Simulation summary

Q: What does DFT (r2SCAN) give for InAlSb2 in P3m1 (-1.5% biaxial strain in the (0001) plane)?
A: The strain energy per atom is 5.109 meV atom⁻¹ and the mean biaxial stress (tension positive) is -1.736 GPa.

Q: What does PBEsol+D3 give for LiCa2AgBr6 in R3?
A: The V/N is 26.8 Å3/atom.